{"compound": "Nb2W2C3", "space_group": "Imm2", "method": "LDA", "remark": "doubtful: it includes the strain energy of another functional's geometry", "E_form [eV/atom]": -0.3}
{"compound": "VRuFe4", "space_group": "F-43m", "method": "MACE-MPA-0 (machine-learned potential)", "polycrystalline shear modulus in the Voigt-Reuss-Hill approximation [GPa]": 93.11, "VRH-averaged elastic modulus E [GPa]": 236.5, "stiffness matrix element C11 [GPa]": 290.2, "stiffness matrix element C12 [GPa]": 112.0, "stiffness matrix element C44 [GPa]": 95.89, "Poisson's ratio (Voigt–Reuss–Hill average)": 0.270}